Simulation summary

Within r2SCAN, interstitial C in InAlO2 (R-3m) is found to have a V(host + one C atom) − V(host) of 18.8 Å^3 and a change in total magnetic moment of the cell on adding one C atom of 0.00 μB.

Interstitial C in ScZr3N4 (Pm-3m) was studied in r2SCAN, where its V(host + one C atom) − V(host) equals 11.1 Å^3 and its change in total magnetic moment of the cell on adding one C atom equals 0.00 μB.

Interstitial C in Pt5Cu3 (R-3m) was studied in r2SCAN, where its V(host + one C atom) − V(host) equals 10.5 Å^3.

C in an interstitial position (C(i)) in Hg3CdTe4 (P-43m) was studied in r2SCAN+rVV10, where its V(host + one C atom) − V(host) equals -19.8 Å^3 and its change in total magnetic moment of the cell on adding one C atom equals 0.00 μB.

A C interstitial (C(i)) in Y4C7 (P2_1/c) was studied in r2SCAN, where its V(host + one C atom) − V(host) equals 8.4 Å^3 and its change in total magnetic moment of the cell on adding one C atom equals 0.00 μB.

Within r2SCAN, C in an interstitial position (C(i)) in pyrite-type NiP2 is found to have a V(host + one C atom) − V(host) of 11.4 Å^3 and a change in total magnetic moment of the cell on adding one C atom of 0.00 μB.

C in an interstitial position (C(i)) in Zn4TeSe3 (R3m) was studied in r2SCAN+rVV10, where its V(host + one C atom) − V(host) equals 7.0 Å^3 and its change in total magnetic moment of the cell on adding one C atom equals 0.00 μB.

C in an interstitial position (C(i)) in La18Ni12O41 (Cm) was studied in r2SCAN+U, where its V(host + one C atom) − V(host) equals 47.5 Å^3 and its change in total magnetic moment of the cell on adding one C atom equals 1.29 μB.

Within r2SCAN+rVV10, C in an interstitial position (C(i)) in hexagonal CdTe is found to have a V(host + one C atom) − V(host) of -9.5 Å^3 and a change in total magnetic moment of the cell on adding one C atom of 0.00 μB.

C in an interstitial position (C(i)) in AgCu2SbTe4 (I-42m) was studied in r2SCAN+rVV10, where its V(host + one C atom) − V(host) equals 5.1 Å^3 and its change in total magnetic moment of the cell on adding one C atom equals 0.00 μB.

C in an interstitial position (C(i)) in GdScO2 (R-3m) was studied in r2SCAN, where its V(host + one C atom) − V(host) equals 5.1 Å^3 and its change in total magnetic moment of the cell on adding one C atom equals 1.04 μB.

C in an interstitial position (C(i)) in VP4 (C2/c) was studied in r2SCAN, where its V(host + one C atom) − V(host) equals 0.5 Å^3 and its change in total magnetic moment of the cell on adding one C atom equals 0.00 μB.

Within r2SCAN, C in an interstitial position (C(i)) in H-type La2Si2O7 is found to have a V(host + one C atom) − V(host) of 11.6 Å^3 and a change in total magnetic moment of the cell on adding one C atom of 0.00 μB.

Interstitial C in In4As3P (P-43m) was studied in r2SCAN+rVV10, where its V(host + one C atom) − V(host) equals 20.0 Å^3 and its change in total magnetic moment of the cell on adding one C atom equals 1.93 μB.

Within r2SCAN, C in an interstitial position (C(i)) in Pd6Al5 (Immm) is found to have a V(host + one C atom) − V(host) of 4.1 Å^3 and a change in total magnetic moment of the cell on adding one C atom of 0.00 μB.

Within r2SCAN+rVV10, C in an interstitial position (C(i)) in Y3As2Te (P-3m1) is found to have a V(host + one C atom) − V(host) of 15.2 Å^3 and a change in total magnetic moment of the cell on adding one C atom of 0.00 μB.